Computed values

| Compound | Symmetry | Case | observed | Method | Remark | Result |
|---|---|---|---|---|---|---|
| rock-salt InN | Fm-3m | - | - | AM05 | doubtful | DOS within ~0.2 eV of EF 0.011 states/eV per atom |
| ordered W0.5Mo0.5S2 | P-6m2, hexagonal | - | - | r²SCAN | - | hole effective mass mh* harmonically averaged over directions 0.647 m0 |
| GaAs | - | - | bulk modulus = 75 GPa (cubic) | PBE+D3 | - | bulk modulus B0 67 GPa |
| CaCrO4 | I41/amd | -1.5% biaxial strain in the (001) plane | unstrained CaCrO4 (chromatite, I41/amd): a = 7.242, c = 6.29 Å, density = 3.14 g/cm³ | PBE | - | lattice constant a 7.227 Å; length of lattice vector c 6.368 Å; mass density 3.116 g/cm^3; average nearest-neighbor distance ⟨dNN⟩ 1.775 Å; shortest Cr–neighbor distance in the first coordination shell 1.655 Å; longest Cr bond length in the first coordination shell 1.655 Å |
| MgO | - | [111] axis strained uniaxially by -0.8% | - | PET-OMat-S (machine-learned potential) | - | energy relative to the unstrained structure 0.608 meV/atom; uniaxial stress σ (positive in tension) -2.550 GPa |
| ZrSiC2 | P3m1, trigonal | - | - | PBEsol | - | volume 13.2 Å^3/atom |
| CdZnSeTe | Pmm2, orthorhombic | -1% equibiaxial strain in (001) | - | rev-vdW-DF2 | - | theoretical electronic band gap 0.34 eV |
| Ag2BiGaO4 | P-3m1 | - | - | PBEsol | - | elastic Debye temperature θD 245.2 K |